Calculated properties

Compound & Space group & expt. & Functional & Remark & Density [g/cm³] \\
\hline
Ga$_{3}$Al & Cmmm & - & r2SCAN & elastically unstable & 5.72 \\
VNiAu & I4mm & - & r2SCAN & elastically unstable & 12.3 \\
Ba$_{4}$GaBi$_{8}$ & Pmm2 & - & r2SCAN+rVV10 & - & 8.22 \\
La$_{6}$Si$_{2}$C & P2$_{1}$/c & - & r2SCAN & - & 5.51 \\
Ba$_{4}$HfTi$_{3}$O$_{12}$ & I4mm & - & r2SCAN & - & 6.64 \\
Ba$_{2}$NiPt$_{3}$Sn$_{4}$ & P$\bar{4}$m2 & - & r2SCAN & - & 9.71 \\
InGa$_{3}$Sn$_{2}$ & Cmmm & - & r2SCAN & - & 6.88 \\
InTaSe$_{2}$ & P$\bar{6}$m2 & - & r2SCAN & - & 8.28 \\
Fe$_{5}$Si$_{2}$B & I4/mcm & - & r2SCAN & - & 6.85 \\
Ba$_{2}$Rh$_{4}$Sb$_{3}$As & P$\bar{4}$m2 & - & r2SCAN & - & 8.31 \\
InMo$_{4}$Se$_{8}$ & F$\bar{4}$3m & - & r2SCAN & - & 6.69 \\
NaAg(CN)2 & C2/c & - & r2SCAN & - & 2.95 \\
SrRuPdAs$_{2}$ & I$\bar{4}$m2 & - & r2SCAN & - & 7.27 \\
NaLaMgWO6 & C2/m & - & r2SCAN & - & 6.44 \\
La2NiPd3Sn4 & P-4m2 & - & r2SCAN & - & 8.44 \\
ZnZr(SO$_{4}$)$_{3}$ & R3c & - & r2SCAN & - & 2.97 \\
UPt5 & F-43m & - & r2SCAN & - & 19.3 \\
ZnGa2Al2 & Ibam & - & r2SCAN & - & 4.85 \\
Sr$_{2}$PtZn$_{3}$Sn$_{4}$ & P$\bar{4}$m2 & - & r2SCAN & - & 7.20 \\
MnNbF$_{6}$ & Fm$\bar{3}$m & - & r2SCAN+U & - & 3.17 \\
SrLa$_{3}$Co & Cmmm & - & r2SCAN & - & 5.09 \\
elemental tin & Fm$\bar{3}$m & Sn (white tin (β, body-centred tetragonal), I41/amd): density 7.3 g/cm³ & r2SCAN & - & 7.21 \\
Eu$_{3}$U$_{2}$O$_{10}$ & C2/m & - & r2SCAN & elastically unstable & 9.21 \\
Y$_{3}$Co$_{8}$Zn & R3m & - & r2SCAN & - & 7.55 \\